When C₂H₂Cl₄ (space group P2₁/c) is calculated with SevenNet-l3i5+D3(BJ) (machine-learned potential), the lowest zone-centre optic mode frequency (negative when imaginary) is 17.55 cm⁻¹.
We ran HSE06+D3 on Br1 C1 N1 (space group P4/nmm) (at 0.5 gigapascals) and found that its lowest zone-centre optic mode frequency (negative when imaginary) is 53.34 cm⁻¹.
When Au3 In1 Mn1 (space group P2₁/m) is calculated with SevenNet-0 (machine-learned potential), the lowest zone-centre optic mode frequency (negative when imaginary) is 31.80 cm⁻¹.
When Ag1 Hf3 Mn2 (space group P4/mmm) is calculated with HSEsol, the lowest zone-centre optic mode frequency (negative when imaginary) is 73.70 cm⁻¹.
We ran SevenNet-0 (machine-learned potential) on Al3 Mn1 Ni2 Y3 (space group P6̄2m) and found that its lowest zone-centre optic mode frequency (negative when imaginary) is 88.10 cm⁻¹.
We ran SevenNet-0 (machine-learned potential) on Cd1 O5 Zn4 (space group I4/mmm) and found that its lowest zone-centre optic mode frequency (negative when imaginary) is 66.45 cm⁻¹.
We ran PET-OMat-S (machine-learned potential) on Mg3 Pb1 Se2 Te2 (space group Fmm2) and found that its lowest zone-centre optic mode frequency (negative when imaginary) is 28.91 cm⁻¹.
We ran BLYP on FeB2 (space group P6/mmm) (on the lattice of TaB2) and found that its lowest zone-centre optic mode frequency (negative when imaginary) is 185.4 cm⁻¹.
When Al4 As3 In3 P4 (space group R3m) is calculated with MACE-MPA-0 (machine-learned potential), the lowest zone-centre optic mode frequency (negative when imaginary) is 31.18 cm⁻¹.
We ran DFT-PBEsol on Cu2 Ta1 Ti4 W2 (space group C2/m) and found that its lowest zone-centre optic mode frequency (negative when imaginary) is 98.38 cm⁻¹.
When C6 Si2 Ta3 Zr1 (space group P3m1) is calculated with PET-OMAD-S (machine-learned potential), the lowest zone-centre optic mode frequency (negative when imaginary) is 50.50 cm⁻¹.
When In4SbAs3Ge4S4 (space group R3m) is calculated with PET-OMat-S (machine-learned potential), the lowest zone-centre optic mode frequency (negative when imaginary) is -64.63 cm⁻¹.
When Gd6UO12 (space group R-3) is calculated with DFT-PBEsol, the lowest zone-centre optic mode frequency (negative when imaginary) is 86.19 cm⁻¹.
We ran hybrid DFT (HSE06) on Co4InSn2Sb (space group I4/mmm) and found that its lowest zone-centre optic mode frequency (negative when imaginary) is -88.12 cm⁻¹.
When Ag1 Au1 Ga4 La4 (space group Cm) is calculated with PET-OMAD-S (machine-learned potential), the lowest zone-centre optic mode frequency (negative when imaginary) is 41.83 cm⁻¹.
When AlSb (space group Cmcm) is calculated with DFT-PBEsol, the lowest zone-centre optic mode frequency (negative when imaginary) is 64.77 cm⁻¹.
When Zr2CoZn (space group P4/mmm) is calculated with DFT-PBEsol (remark: not the ground state; doubtful), the lowest zone-centre optic mode frequency (negative when imaginary) is 107.6 cm⁻¹.
We ran SevenNet-l3i5 (machine-learned potential) on Ca1 P1 Rh1 (space group P4₂/mmc) and found that its lowest zone-centre optic mode frequency (negative when imaginary) is -102.6 cm⁻¹.
When Na5NpO6 (space group C2/m) (+1.5% biaxial strain in the (100) plane) is calculated with DFT (r2SCAN), the lowest zone-centre optic mode frequency (negative when imaginary) is 51.03 cm⁻¹, the direction-averaged optical dielectric constant is 3.184 and the static refractive index n(0) averaged over directions is 1.784.
We ran r2SCAN+D3(BJ) on C48H20Cl4 (space group P-1) and found that its lowest zone-centre optic mode frequency (negative when imaginary) is 25.20 cm⁻¹.
We ran PET-OMat-S (machine-learned potential) on PbGeAs2 (space group P-4m2) and found that its lowest zone-centre optic mode frequency (negative when imaginary) is 41.39 cm⁻¹.
When Ga2BPAs2 (space group Imm2) is calculated with PET-OMAD-S (machine-learned potential), the lowest zone-centre optic mode frequency (negative when imaginary) is 76.18 cm⁻¹.
We ran hybrid DFT (HSE06) on Cu4 Ni2 Pd1 (space group P1̄) and found that its lowest zone-centre optic mode frequency (negative when imaginary) is 128.8 cm⁻¹.
We ran PET-OMat-S (machine-learned potential) on Ag1 Al5 (space group P3̄m1) and found that its lowest zone-centre optic mode frequency (negative when imaginary) is 59.54 cm⁻¹.